First-principles data

compound & symmetry & method & ε′(633 nm) & ε″(633 nm) \\
\hline
Ta4MoC4 & I4/m & r2SCAN & 3.4 & 23 \\
ScAg2Ga2 & R-3m, No. 166 & r2SCAN & -3.3 & 16 \\
PdPt12Sn3 & P4/mmm & r2SCAN & -1.8 & 27 \\
Pd2Pt4In2B & I4/mmm, No. 139 & r2SCAN & -9.4 & 27 \\
CrMnZn & Imm2, No. 44 & r2SCAN & 12 & 19 \\
Zr6CuZn5 & Immm, No. 71 & r2SCAN & 5.8 & 26 \\
Pd2Zn13 & C2/m, No. 12 & r2SCAN & -15 & 25 \\
ZnInGa3 & I4mm, No. 107 & r2SCAN & -43 & 41 \\
Y4Rh7P6 & Im-3m & r2SCAN & 8.7 & 18 \\
TaIrTe4 & Cm & r²SCAN+rVV10 & 14 & 12 \\
Cr2AlB6 & P6/mmm, No. 191 & r2SCAN & 5.4 & 18 \\
Y8NTe4S3 & R-3m & r2SCAN & 1.9 & 9.6 \\
Y8Sb3Te4S & R-3m, No. 166 & r²SCAN+rVV10 & 4.4 & 5.3 \\
Cu2AuIn & Pmmn, No. 59 & r2SCAN & -12 & 6.6 \\
Ti2NiZn & P4/mmm, No. 123 & r2SCAN & 3.8 & 18 \\
YPt2In & P2_1/m, No. 11 & r2SCAN & -3.5 & 19 \\
La2Pt4Ga3Ge & P-4m2 & r2SCAN & -6.0 & 12 \\
BaAg2SnAs & I4mm & r²SCAN+rVV10 & 2.4 & 13 \\
La3Ga3Al8 & Immm, No. 71 & r2SCAN & -7.2 & 29 \\
Ca2YMg5 & I4/mmm & r2SCAN & -10 & 15 \\
NbIrZn & P-62m, No. 189 & r2SCAN & 11 & 29 \\
Ni2Cu3Au4 & C2/m, No. 12 & r2SCAN & -11 & 19 \\
Sc4Ru2In5 & P2/m, No. 10 & r2SCAN & -4.3 & 17 \\
CaYPd5As2 & P4/mmm, No. 123 & r2SCAN & -5.3 & 18 \\